Calculated properties

At the DFT (PBE) level, half-Heusler HfIrBi shows a net magnetization of 0.00 μB per atom. At the r2SCAN+rVV10 level, Mg7Zr3As4Se6 (No. 166) shows a net magnetization of 0.00 μB per atom. At the r2SCAN meta-GGA level, GdMg4Pt3 (No. 71) (remark: the magnetic order is undecided) shows a net magnetization of 0.00 μB per atom. At the r2SCAN+U level, GaTiF6 (No. 2) shows a net magnetization of 0.12 μB per atom. According to r2SCAN meta-GGA, AgCd (No. 148) has a net magnetization of 0.00 μB per atom. At the r2SCAN+U+rVV10 level, K3FeCl5 (No. 15) (remark: the magnetic order is undecided) shows a net magnetization of 0.44 μB per atom. At the r2SCAN meta-GGA level, Na2MnReO6 (P-1) shows a net magnetization of 0.00 μB per atom. According to r2SCAN+U, Sr2MnMoO6 (R-3) has a net magnetization of 0.00 μB per atom. At the r2SCAN meta-GGA level, V4W3Re5 (No. 123) shows a net magnetization of 0.00 μB per atom. According to r2SCAN+rVV10, Ba2HgPb (No. 225) has a net magnetization of 0.00 μB per atom. At the r2SCAN+rVV10 level, MnFe2Cl7 (No. 2) shows a net magnetization of 0.40 μB per atom. At the r2SCAN meta-GGA level, Tl2PbTeBr2 (I4/mmm) shows a net magnetization of 0.00 μB per atom. At the r2SCAN meta-GGA level, Sr2Cd (No. 139) shows a net magnetization of 0.00 μB per atom. At the r2SCAN meta-GGA level, Ca3Fe4TiO12 (Cm) (remark: the magnetic order is undecided) shows a net magnetization of 0.00 μB per atom. At the r2SCAN+rVV10 level, ordered K0.5Na0.5Te (No. 51) shows a net magnetization of 0.00 μB per atom. At the DFT (PBE) level, LiCo6Ge6 (No. 191) shows a net magnetization of 0.00 μB per atom.